hydrogen-passivated Si(100)-2×1 surface with a single H on every dimer atom, Ti atom (in C6H18N3Ti; bonded to 3 N, and to Si of the surface) of the adsorbed product of the step Si-H* + Ti(NMe2)4 → Si-Ti(NMe2)3* + HNMe2, surface coverage 0.85 nm⁻²; r2SCAN on r2SCAN+rVV10 geometries (remark: the product may have lower forms); ground-state partial charge on Ti from Bader analysis 1.87 e; Bader charge on Ti in the core-hole state, including the charge of the hole 1.53 e; Bader electrons gained by the adsorbate upon core-hole creation (overestimates the charge transfer) 0.48
amorphous HfO2 film with TiN(001) top and bottom electrodes and 5.2 × 10¹⁴ cm⁻² of extra oxygen, added Ti atom (bonded to 6 O at 1.80 to 2.42 Å; 2.6 Å into the amorphous HfO2 from the electrode's outer plane) at Ti on Hf's site (2.6 Å into the amorphous HfO2 from the electrode's outer plane) in a stack; DFT (r2SCAN) (remark: one small model of the interface; the stack has a lower, rebuilt form); Bader partial charge q of titanium (ground state) 2.32 e; electron accumulation on the atom upon its core ionization, counted over bands within approx. 1 eV of the Fermi level 1.01
clean C54-TiSi2(001) slab, surface Ti atom (bonded to 7 Si, and to O of the adsorbate; 0.1 Å above the adsorbate-free surface's top heavy atom) beside intact adsorbed AlMe2(OiPr), surface coverage 0.64 nm⁻²; r2SCAN on r2SCAN+rVV10 geometries (remark: the thin slab distorts; the surface is metastable, as it has a lower form; a bond of the surface opens); ground-state partial charge on Ti from Bader analysis 1.37 e; Bader charge on Ti in the core-hole state, including the charge of the hole 0.97 e
molybdenum (Im-3m, #229), vacancy-mediated migration of titanium, replacing molybdenum, with a molybdenum-site vacancy as its partner; DFT (r2SCAN); Bader charge of Ti in the lowest-energy configuration 1.21 e; local magnetic moment on Ti in the most stable configuration 0.0 μB; ΔV_rel (ground state) -6.2 Å^3; nearest titanium-molybdenum separation in the lowest-energy state 2.74 Å
pristine TiN (100) facet, surface Ti atom (bonded to 5 N, and to N of the adsorbate; 0.1 Å below the adsorbate-free surface's top heavy atom; one of 2 alike) beside intact adsorbed SiMe2(NMe2)2, surface coverage 0.86 nm⁻²; r2SCAN on r2SCAN+rVV10 geometries (remark: the hole is probably overscreened in this small cell); Bader charge on Ti in the core-hole state, including the charge of the hole 1.47 e
bare Ru(0001), Ti atom (in C6H18N3Ti; bonded to 3 N, and to 3 Ru of the surface) of the adsorbed product of the step Ti(NMe2)4 → Ti(NMe2)3* + NMe2*, coverage 0.99 per nm²; r2SCAN on r2SCAN+rVV10 geometries (remark: the product may have lower forms); ground-state partial charge on Ti from Bader analysis 1.75 e; Bader charge on Ti in the core-hole state, including the charge of the hole 1.38 e; Bader electrons gained by the adsorbate upon core-hole creation (overestimates the charge transfer) 1.16
tungsten (Im-3m, #229), substitutional Ti solute on the W site at a coherent (112) twin boundary; DFT (r2SCAN); Q_Bader(Ti), site nearest the fault plane 1.30 e; nearest-neighbour distance of Ti at the site closest to the fault plane 2.757 Å; Bader charge of Ti far from the fault 1.28 e; shortest interatomic distance to Ti at a site far from the fault 2.755 Å; V_rel (far from the fault) -0.4 Å^3
pristine RuAl (110) facet, Ti atom (bonded to 4 Cl, and to Ru of the surface) of intact adsorbed TiCl4, surface coverage 1.00 nm⁻²; r2SCAN on r2SCAN+rVV10 geometries (remark: partly dissociated, with a bond stretched by over 18%; at best metastable, as a reacted form is lower); ground-state partial charge on Ti from Bader analysis 1.61 e; Bader charge on Ti in the core-hole state, including the charge of the hole 1.27 e; Bader electrons gained by the adsorbate upon core-hole creation (overestimates the charge transfer) 1.21
single Ti adatom on free-standing pristine monolayer 1H-MoS2 under 4% biaxial tensile strain, at its adsorption site; r2SCAN+rVV10; net Bader charge of Ti 1.32 e; shortest titanium–sulfur distance 2.42 Å; shortest titanium–molybdenum distance 2.92 Å
Ge (Fd-3m), Ti on Ge's site at the extrinsic stacking fault on (111), charge 0; r2SCAN (VASP); Q_Bader(Ti), site nearest the fault plane 1.3 e; distance from Ti on the site closest to the fault plane to its nearest Ge neighbor 2.522 Å; Ti off-site displacement (site nearest the fault plane) 0.05 Å; Bader charge of Ti far from the fault 1.3 e; shortest nearest-neighbour distance d(Ti–Ge) at a site remote from the fault 2.522 Å; distance of the Ti atom from its ideal site in the bulk-like region far from the fault 0.01 Å
clean anatase TiO2(101), surface Ti atom (bonded to 6 O; 1.4 Å below the surface's top heavy atom; one of 6 alike); r2SCAN on r2SCAN+rVV10 geometries; ground-state partial charge on Ti from Bader analysis 2.30 e; Bader charge on Ti in the core-hole state, including the charge of the hole 2.09 e
tantalum disilicide (P6222, #180), titanium interstitial (Ti_{i}); DFT (r2SCAN); Ti Bader charge 0.91 e; magnetic moment on the Ti atom 0.0 μB; relaxation volume ΔV_rel 20.8 Å^3; closest Ti-Si contact 2.29 Å; closest Ti-Ta contact 2.55 Å
Ti interstitial in a-TaN, largest interstitial voids as initial sites, relaxed, arithmetic mean over sites; DFT (r2SCAN) (remark: a learned potential made the glass); Bader effective charge of Ti at its stable site, positive for electron loss 1.57 e; atoms-in-molecules (AIM) volume of Ti at its stable site 9.5 Å^3; on-site magnetic moment of titanium in its relaxed configuration 0.0 μB; separation of the titanium atom from its closest neighbor in the relaxed state 2.02 Å
tetragonal STO (I4/mcm, #140), aluminum-for-titanium substitution (Al_{Ti}), charge -1, atom: Ti with 6 O at 1.90 to 2.05 Å, 3.8 Å from the defect; DFT (r2SCAN); ground-state q_Bader(Ti) 2.28 e; Bader charge difference Δq of Ti (defective minus pristine crystal) -0.01 e
Ti interstitial in a-Ta50C25N25, largest interstitial voids as initial sites, relaxed, arithmetic mean over sites; DFT (r2SCAN) (remark: a learned potential made the glass); q_Bader(Ti) at the lowest-barrier saddle point 1.46 e; Bader volume of Ti at the saddle point of the lowest-barrier hop 9.8 Å^3; magnetic moment of Ti at the saddle point of the lowest-barrier hop 0.0 μB; shortest interatomic distance to Ti at the saddle point of the minimum-barrier jump 1.97 Å
substitutional titanium on an tantalum site in a-Ta4N5, averaged over the different sites; DFT (r2SCAN) (remark: a learned potential made the glass); net Bader charge of Ti 1.77 e; V_B(Ti) 8.9 Å^3; local magnetic moment of Ti 0.0 μB; nearest-neighbour distance from Ti 1.99 Å